DFT results

We ran DFT (r2SCAN) on tetragonal BeCo2 (I4/mmm) and found that its formation energy is -0.11 eV per atom. When D022 Ni3Mo is calculated with DFT (r2SCAN), the formation energy is -0.03 eV per atom. When MnHfN2 (P3m1) is calculated with r2SCAN+U, the formation energy is -1.29 eV per atom. When tetragonal Cu2BaO3 (I41/amd) is calculated with r2SCAN+U, the net magnetization is 0.00 μB per atom. When orthorhombic In3SbS4 (Pnma) is calculated with r2SCAN+rVV10, the volumetric mass density is 5.03 g/cm^3, the formation energy ΔEcp relative to the most competing phases is 21 meV/atom and the cohesive energy is 3.53 eV per atom. We ran r2SCAN+U on LaCo2AlO5 (P1) and found that its V/N is 11.2 A^3/atom. We ran DFT (r2SCAN) on the (110) cubic trilithium phosphate surface (P-43n) and found that its E_surf is 0.49 J/m^2. We ran DFT (r2SCAN) on the (11-20) hexagonal Nb2CrN3 surface (P-62m) and found that its E_surf is 2.51 J/m^2. We ran r2SCAN+DMFT at 600 K with a fixed double counting, paramagnetic on orthorhombic Cr3CAs (Cmcm) (double counting: fixed, bands: r2scan, kelvin: 600) and found that its DMFT spectral gap in the paramagnetic state is 0.0 eV, its long-lived local magnetic moment (DMFT) is 1.38 μB and its instantaneous on-site magnetic moment m_inst (DMFT) is 2.31 μB. We ran PBEsol+DMFT at 600 K with a fixed double counting on monoclinic OsTcSb4 (P2/m) (double counting: fixed, kelvin: 600) and found that its DMFT magnetic-ion character of the band-edge states (lesser of the two edge values, 0 if there is no gap or a broad band defines it) is 0.00 %. When trigonal Pb2Os5Na3 (P-3m1) is calculated with DFT (r2SCAN), the formation energy ΔEcp relative to the most competing phases is 103 meV/atom, the cohesive energy is 4.97 eV per atom and the DOS at the Fermi level is 0.58 per eV per atom. When cubic Ti3MnN4 (Pm-3m) (double counting: fixed, bands: r2scan, kelvin: 600) is calculated with r2SCAN+DMFT at 600 K with a fixed double counting, the DMFT magnetic-ion character of the band-edge states (lesser of the two edge values, 0 if there is no gap or a broad band defines it) is 0.00 %. We ran hybrid DFT (HSE06) on tetragonal Ag4KCsTe2Se (P4/nmm) and found that its theoretical electronic band gap is 1.02 eV. When tetragonal Pd5Fe2Hf (I4/mmm) is calculated with DFT (r2SCAN), the net magnetization is 0.92 μB per atom. When Sr3Cr2O6 (I4/mmm) is calculated with r2SCAN+U, the compression modulus is 127 GPa. We ran DFT (r2SCAN) on orthorhombic Ni13Ca7 (Pmna) (remark: the magnetic order is undecided) and found that its net magnetization is 0.10 μB per atom.